DFT results

clean W(110) surface, Mo(CO)6 adsorbed on a full inhibitor layer of trimethoxy(propyl)silane (bound by Si(nPr)(OMe)3 → SiC5H13O2* + CH2O* + ½ H2; 2.0 per nm²), less one molecule per cell,, in-plane cell area 1.48 nm², pressure of the gas 10 Pa by transition-state theory on optB88-vdW//r2SCAN+rVV10 (remark: not checked against measurements; the reference layer relaxed to a lower form; with estimated vibrations) -> log10 of the equilibrium fractional coverage by the intact molecule, ignoring reactions (250 °C) -6.5
clean Cu(111) surface, HfCl4 adsorbed on a full inhibitor layer of butanethiol (bound by BuSH → C4H9S* + ½ H2; 6.1 per nm²), in-plane cell area 1.48 nm², pressure of the gas 10 Pa by transition-state theory on rev-vdW-DF2//r2SCAN+rVV10 (remark: not checked against measurements; with estimated vibrations) -> log10 of the equilibrium fractional coverage by the intact molecule, ignoring reactions (250 °C) -10.7
a-Si3N4 with an areal density of 4.3 per nm² for NH2 and 4.3 per nm² for NH, MoCl5 adsorbed on a full inhibitor layer of hexafluoroacetylacetone (enol) (bound by Hhfac + NH2* → C5HO2F6* + NH3; 1.7 per nm²), in-plane cell area 1.16 nm², pressure of the gas 10 Pa by transition-state theory on HSE06-D3(BJ)//r2SCAN+rVV10 (remark: not checked against measurements; its electronic state is in doubt; one patch of a glass that a learned potential made; the slab has a lower form; with estimated vibrations) -> log10 of the equilibrium fractional coverage by the intact molecule, ignoring reactions (400 °C) -9.7
bare (100) face of TiN, (1-ethyl-1,4-cyclohexadiene)(ethylbenzene)ruthenium adsorbed on a full inhibitor layer of butylphosphonic acid (bound by BuPO3H2 → PC4H10O3* + ½ H2; 5.6 per nm²), in-plane cell area 1.78 nm², pressure of the gas 10 Pa by transition-state theory on r2SCAN+rVV10 (remark: not checked against measurements; its electronic state is in doubt; with estimated vibrations) -> log10 of the equilibrium fractional coverage by the intact molecule, ignoring reactions (250 °C) -11.1
bare a-Al2O3, HfCl4 adsorbed on a full inhibitor layer of (dimethylamino)trimethylsilane (bound by SiMe3(NMe2) → SiC4H12N* + CH3*; 0.9 per nm²), in-plane cell area 1.11 nm², pressure of the gas 10 Pa by transition-state theory on r2SCAN+rVV10 (remark: not checked against measurements; one patch of a glass that a learned potential made; with estimated vibrations) -> log10 of the equilibrium fractional coverage by the intact molecule, ignoring reactions (250 °C) 0.0
OH-terminated amorphous SiO2 (4.1 OH nm⁻²), bis(2,4-dimethylpentadienyl)ruthenium adsorbed on a full inhibitor layer of bis(dimethylamino)dimethylsilane (bound by SiMe2(NMe2)2 + H* → SiC4H12N* + C2H7N; 2.1 per nm²), less one molecule per cell,, in-plane cell area 1.45 nm², pressure of the gas 10 Pa by transition-state theory on r2SCAN+rVV10 (remark: not checked against measurements; one patch of a glass that a learned potential made; the reference layer relaxed to a lower form; the slab has a lower form; with estimated vibrations) -> log10 of the equilibrium fractional coverage by the intact molecule, ignoring reactions (250 °C) -8.4
bare Ru(0001), RuO4 adsorbed on a full inhibitor layer of methanethiol (bound by MeSH → CH3S* + ½ H2; 6.3 per nm²), less one molecule per cell,, 1.57 nm² cell, gas at 10 Pa by transition-state theory on optB88-vdW//r2SCAN+rVV10 (remark: not checked against measurements; the inhibitors move aside, over an unknown barrier; with estimated vibrations) -> log10 of the equilibrium fractional coverage by the intact molecule, ignoring reactions (250 °C) 0.0
bare a-HfO2, tetrakis(dimethylamido)hafnium adsorbed, in-plane cell area 1.19 nm², pressure of the gas 10 Pa by transition-state theory on rev-vdW-DF2//r2SCAN+rVV10 (remark: this method missed its lab check on desorption; one patch of a glass that a learned potential made; the adsorbed molecule has a nearly broken bond) -> log10 of the equilibrium fractional coverage by the intact molecule, ignoring reactions (250 °C) 0.0